DFT results

With DFT (PBEsol), we obtain for GaMg3O (Pm-3m) a net magnetization of 0.0 Bohr magnetons per atom.